rev-vdW-DF2//r2SCAN+rVV10 run on rearranged model of amorphous Al2O3 with OH termination in which bromine replaces 5.4 OH groups per square nanometer, reaction OH(surface) + HBr(g) → Br(surface) + H2O(g), surface unit cell of 1.11 nm² (remark: not checked against measurements; a rebuilt layer, which a real surface needn't reach; one patch of a glass that a learned potential made) finished: average reaction energy from zero to this coverage = 0.08 eV, ΔE_r averaged over the coverage interval starting at 3.6 nm⁻² and ending at this coverage = 0.40 eV
HSE06//r2SCAN+rVV10 run on reorganized form of the bare monoclinic HfO2 (001) facet after removal of 11.4 O/nm² and addition of 2 F in place of each, reaction O(surface) + 2 HF(g) → 2 F(surface) + H2O(g), surface unit cell of 1.05 nm² (remark: not checked against measurements; a rebuilt layer, which a real surface needn't reach) finished: average reaction energy from zero to this coverage = -1.69 eV, ΔE_r averaged over the coverage interval starting at 8.5 nm⁻² and ending at this coverage = -1.20 eV
HSE06//r2SCAN+rVV10 run on initially bare Si0.5Ge0.5(100), with buckled dimers (p(2×2)), after adsorbing 13.1 Br per nm², reaction HBr(g) → Br(surface) + 1/2 H2(g), surface unit cell of 1.23 nm² (remark: r2SCAN+rVV10 missed its lab check on metals; a rebuilt layer, which a real surface needn't reach; one random arrangement of the alloy) finished: average reaction energy from zero to this coverage = -0.85 eV
r2SCAN+rVV10 run on (10-10)-oriented β-phase Si3N4 with 3 F in place of each of 0.8 N atoms per nm² of its originally bare surface, reaction N(surface) + 3/2 F2(g) → 3 F(surface) + 1/2 N2(g), surface unit cell of 1.32 nm² (remark: not checked against measurements; a rebuilt layer, which a real surface needn't reach) finished: average reaction energy from zero to this coverage = -16.28 eV
rev-vdW-DF2//r2SCAN+rVV10 run on F-covered Cu(111) at a coverage of 27.3 F atoms/nm², starting from the clean surface, reaction F(g) → F(surface), surface unit cell of 0.66 nm² (remark: r2SCAN+rVV10 missed its lab check; a rebuilt layer, which a real surface needn't reach; its electronic state is in doubt) finished: average reaction energy from zero to this coverage = -3.64 eV
rev-vdW-DF2//r2SCAN+rVV10 run on Si(100)-(2×1) with mixed OH/H termination (one OH and one H on every dimer, all OH on a common side of the row) in which 1.7 OH/nm² have been swapped for F, reaction OH(surface) + HF(g) → F(surface) + H2O(g), surface unit cell of 1.18 nm² (remark: r2SCAN+rVV10 missed its lab check on metals) finished: average reaction energy from zero to this coverage = -0.34 eV, ΔE_r averaged over the coverage interval starting at 0.8 nm⁻² and ending at this coverage = -0.35 eV
HSE06//r2SCAN+rVV10 run on AlN(10-10), with one OH on each top Al and one H on each top N, after adsorbing 4.3 HCl per nm², reaction HCl(g) → HCl(surface, split or whole), surface unit cell of 0.93 nm² (remark: not checked against measurements; a rebuilt layer, which a real surface needn't reach; the starting surface has a lower form) finished: average reaction energy from zero to this coverage = -0.97 eV, ΔE_r averaged over the coverage interval starting at 2.2 nm⁻² and ending at this coverage = -1.00 eV
r2SCAN+rVV10 run on Ir(111), with a quarter layer of O in fcc hollows (2×2), after adsorbing 11.8 Cl per nm², reaction Cl(g) → Cl(surface), surface unit cell of 1.02 nm² (remark: this method missed its lab check; a rebuilt layer, which a real surface needn't reach; r2SCAN+rVV10's magnetism here may be an artefact) finished: average reaction energy from zero to this coverage = -2.45 eV